a-InGaZnO4, O atom (bonded to 1 In, 1 Ga and 2 Zn; 3.47 Å from the defect) at interstitial H (charge +1; as a hydroxyl; nearest metals Zn at 2.3 Å, In at 2.5 Å, Zn at 2.6 Å, Ga at 2.6 Å and Zn at 2.8 Å) / r²SCAN (remark: such values missed their lab check; a learned potential made the glass) / nuclear quadrupole coupling constant C_Q of ¹⁷O: 3.73 MHz / η (EFG): 0.15
rhombohedral ClZr in R-3m, r²SCAN geometry / LAK (remark: without dispersion, so weakly bound layers or chains may lie too far apart; the lattice has imaginary phonons at 295 K in one or more functionals) / mean Fermi velocity vF: 2.07 ×10⁵ m/s